Calculated properties

Calculations on Au1 La1 Pd6 (P4/mmm, tetragonal) with r2SCAN yield an intraband plasma frequency of 4.20 eV, an rms Fermi velocity ⟨v_F²⟩^(1/2) of 4.33 ×10⁵ m/s, a ρλ of 14.7 ×10⁻¹⁶ Ω m², a minimum plasma frequency of 3.01 eV, a largest intraband plasma frequency of 4.68 eV and a resistivity scaling figure of merit ρλ for the best axis of 12.1 ×10⁻¹⁶ Ω m². With r2SCAN, we obtain for Ag3 Al1 Zn12 (P4/mmm, tetragonal) a width of the hyperbolic region of 0.00 eV and a ⟨ε_2^inter⟩ (800–2500 nm) of 63. Calculations on Bi1 Pd2 Te2 (P6_3/mmc, hexagonal) with r2SCAN+rVV10 yield an abs(C_Q) for Pd of 11.5 MHz, a highest pure quadrupole resonance frequency of palladium of 3.44 MHz, a V_zz at the Te nucleus of 4.77 ×10²¹ V/m² and an EFG asymmetry parameter η at the Te site of 0.00. With r2SCAN+U, we obtain for B2 Fe1 O4 (P-1, triclinic) a Néel temperature of 34 K, a mean-field transition temperature T_MF of 92 K, a Curie–Weiss temperature of -64 K, a spin-wave bandwidth of 13 meV, a maximum spin-wave velocity of 3.4 km s⁻¹ and a spin-wave velocity along the slowest direction of 1.3 km s⁻¹. Calculations on UOBr (R-3m) with r2SCAN+rVV10 yield a Fermi-level DOS projected onto U 6d orbitals (per eV per U atom) of 0.011, a Fermi-level DOS projected onto U 5f orbitals (per eV per U atom) of 0.13, a Fermi-level DOS projected onto O 2p orbitals (per eV per O atom) of 0.002 and a Fermi-level DOS projected onto Br 4p orbitals (per eV per Br atom) of 0.002. With r2SCAN, we obtain for Cu3Au-type MnPd3 a closest Mn–Pd contact distance of 2.76 Å. Calculations on Bi2 Co1 Ho6 (P-62m, hexagonal) with r2SCAN+rVV10 yield an electron occupation of the 6p subshell per bismuth atom of 3.7 and a Bi 6p-band center vs. E_F (occupied states) of -3.04 eV. With r2SCAN, we obtain for Ag1 Ca2 Ni1 (Amm2, orthorhombic) an optical reflectivity R at 450 nm of 58 %, an optical reflectivity R at 550 nm of 58 %, an optical reflectivity R at 633 nm of 61 % and an optical reflectivity R at 650 nm of 60 %. Calculations on ZrTi3C2 (P-3m1) with r2SCAN yield an unscreened Drude plasma frequency ħω_p of 2.51 eV, a minimum unscreened plasma energy over polarizations of 2.23 eV, an energy of the lowest-lying plasmon of 16.63 eV, a solar absorptance α_s (opaque) of 52 %, a visible transmittance T_vis at a film thickness of 10 nm of 38 % and a width of the hyperbolic region of 0.00 eV. Calculations on Al2 Ca6 In1 (Immm, orthorhombic) with r2SCAN yield a heat of formation of -0.26 eV per atom. With r2SCAN, we obtain for LaMg2Ge (P4/mmm) a heat of formation of -0.35 eV per atom. Calculations on Cu1 Fe1 Ga2 Pd4 (P4/mmm, tetragonal) with r2SCAN yield an electron occupation of the 4s subshell per gallium atom of 1.2, a Ga 4s-band center vs. E_F (occupied states) of -7.33 eV, an electron occupation of the 4p subshell per gallium atom of 2.4 and a Ga 4p-band center vs. E_F (occupied states) of -3.92 eV.